Calculated properties

Calculations on the first transition state in the aqueous cleavage of the Si-As bond of SiH2(OH)-AsH2 (a cluster model of arsenic-doped silicon) by HF2⁻ with NH4⁺ (3 further explicit waters, etchant at 1 mol/L, its parts already together, associative path; at this point: Si-F forms and H transfer) with B3LYP-D4/C-PCM yield a d(Si–As) for the bond to the leaving group of 2.428 Å, an abs(ν_imag) of 146 cm^-1, a length of the forming Si–F bond of 2.182 Å and an angle of the bond being formed to the leaving-group bond of 174 deg.